DFT results

According to GGA-PBEsol, As1 Ga1 S1 Zn1(11-20) surface [R3m] (d_slab = 9.8 Å) has a surface energy per unit area of 0.57 J/m2.

At the PET-MAD-S 1.6 (machine-learned potential) level, the (110) surface of NaRaIrH6 [F-43m] (5.6 Å film) shows a surface energy per unit area of 0.35 J/m2.

At the SevenNet-0 (machine-learned potential) level, the (10-10) surface of Ca2Pd6As3 [P-62m] (6.3 Å film) shows a surface energy per unit area of 0.75 J/m2.

At the GGA-PBEsol level, a (001) slab of Mn-Co compound Mn₃Co₂ [C2/m] (d_slab = 11.6 Å) (remark: doubtful) shows a surface energy per unit area of 3.46 J/m2.

At the PET-OMAD-S+D3(BJ) (machine-learned potential) level, the (100) surface of Cs2TlCl5 [I4mm] (11.6 Å film) shows a surface energy per unit area of 0.21 J/m2.

According to optB86b-vdW+U+SOC, a (100) slab of praseodymium silver antimonide PrAgSb₂ [P4/nmm] (d_slab = 4.3 Å) (remark: doubtful: it includes the strain energy of another functional's geometry) has a surface energy per unit area of 1.05 J/m2.

At the r²SCAN level, the (100) surface of Sc2NiCu6 [C2/m] (10.9 Å film) shows a surface energy per unit area of 1.88 J/m2.

According to HSE12s, the (100) surface of Mg4CuZn [I422] (6.5 Å film) (remark: doubtful: it includes the strain energy of another functional's geometry) has a surface energy per unit area of 0.94 J/m2.

At the r²SCAN level, the (11-20) surface of ScAgTe2 [R3m] (4.2 Å film) shows a surface energy per unit area of 0.30 J/m2.

According to HSE12s, a (001) slab of Au-Cu-Al compound AuCu₃Al₂ [I4₁/amd] (d_slab = 5.7 Å) (remark: doubtful: it includes the strain energy of another functional's geometry) has a surface energy per unit area of 1.52 J/m2.

At the r²SCAN level, the (010) surface of Ga2BP3 [Cm] (10.9 Å film) shows a surface energy per unit area of 0.92 J/m2.

At the GGA-PBEsol level, a (100) slab of Mn-Pt-Cu compound MnPtCu₂ [I4/mmm] (d_slab = 3.7 Å) shows a surface energy per unit area of 2.00 J/m2.

According to HISS, a (110) slab of potassium nickel oxide K₂NiO₂ [I4/mmm] (d_slab = 5.5 Å) (remark: doubtful: it includes the strain energy of another functional's geometry) has a surface energy per unit area of 0.20 J/m2.

According to r²SCAN, a (110) slab of Fe-Co-Ni compound FeCo₄Ni₈ [C2/m] (d_slab = 9.5 Å) has a surface energy per unit area of 2.71 J/m2.

At the SevenNet-0 (machine-learned potential) level, B1 La1 S3(100) surface [P2₁/m] (d_slab = 20.1 Å) shows a surface energy per unit area of 0.21 J/m2.

In experiments on ZrO2 (phase not stated), the mean surface energy is 0.6 J/m². At the PET-MAD-S 1.6 (machine-learned potential) level, the (010) surface of ZrO2 [C2/m] (11.8 Å film) shows a surface energy per unit area of 1.48 J/m2.

According to r²SCAN, the (11-20) surface of LaSeF [P63/mmc] (6.3 Å film) has a surface energy per unit area of 0.91 J/m2.

According to LDA, a (101) slab of Mg-Ti compound MgTi [P4/nmm] (d_slab = 10.9 Å) (remark: doubtful: it includes the strain energy of another functional's geometry) has a surface energy per unit area of 1.44 J/m2.

According to WC, the (110) surface of Au4Ag5 [I4/mmm] (12.2 Å film) (remark: doubtful: it includes the strain energy of another functional's geometry) has a surface energy per unit area of 1.17 J/m2.

At the SevenNet-0 (machine-learned potential) level, a (10-10) slab of lithium barium magnesium silicide Li₂BaMg₂Si₂ [R-3m] (d_slab = 6.5 Å) shows a surface energy per unit area of 0.84 J/m2.

According to WC, a (11-20) slab of strontium copper arsenide SrCuAs [P6₃/mmc] (d_slab = 6.3 Å) (remark: doubtful: it includes the strain energy of another functional's geometry) has a surface energy per unit area of 1.16 J/m2.

At the MACE-MPA-0 (machine-learned potential) level, the (001) surface of BaBiBO4 [C2/m] (12.8 Å film) shows a surface energy per unit area of 0.21 J/m2.

According to HISS, a (10-10) slab of Mg-Y-Cu-Ga compound Mg₃Y₃Cu₂Ga [P-62m] (d_slab = 6.4 Å) (remark: doubtful: it includes the strain energy of another functional's geometry) has a surface energy per unit area of 1.28 J/m2.

According to SOGGA, the (110) surface of DyAsO4 [I41/amd] (5.0 Å film) (remark: doubtful: it includes the strain energy of another functional's geometry) has a surface energy per unit area of 0.79 J/m2.

According to HSE, a (010) slab of Au-Cu compound Au₅Cu [Cmmm] (d_slab = 12.2 Å) (remark: doubtful: it includes the strain energy of another functional's geometry) has a surface energy per unit area of 0.88 J/m2.

At the HSE level, a (100) slab of barium tantalum arsenide Ba₂TaAs₃ [Cmcm] (d_slab = 19.2 Å) (remark: doubtful: it includes the strain energy of another functional's geometry) shows a surface energy per unit area of 0.56 J/m2.

According to PET-OMat-S (machine-learned potential), Al1 Ga4 N3 P2(100) surface [C2] (d_slab = 7.7 Å) (remark: doubtful: the cells may differ in a second way, such as a distortion that only some of them made, so their differences needn't come from the stated change) has a surface energy per unit area of 1.55 J/m2.

At the rev-vdW-DF2 level, a (100) slab of Sr-Pt-Ga compound SrPtGa₃ [Cmcm] (d_slab = 9.4 Å) (remark: doubtful: it includes the strain energy of another functional's geometry) shows a surface energy per unit area of 1.25 J/m2.

According to HSE, a (110) slab of lanthanum antimonide LaSb [P4/mmm] (d_slab = 8.8 Å) (remark: doubtful: it includes the strain energy of another functional's geometry) has a surface energy per unit area of 0.71 J/m2.

According to r²SCAN, a (110) slab of Cs-Na-Bi compound CsNa₂Bi [Fm-3m] (d_slab = 11.5 Å) (remark: doubtful: the cells may differ in a second way, such as a distortion that only some of them made, so their differences needn't come from the stated change) has a surface energy per unit area of 0.11 J/m2.

According to PET-MAD-S 1.6+D3(BJ) (machine-learned potential), a (010) slab of gold gallium sulfide AuGaS₂ [Cc] (d_slab = 8.4 Å) has a surface energy per unit area of 0.50 J/m2.

According to LDA, a (001) slab of Ag-In-Bi compound AgInBi [Immm] (d_slab = 17.6 Å) (remark: doubtful: it includes the strain energy of another functional's geometry) has a surface energy per unit area of 0.82 J/m2.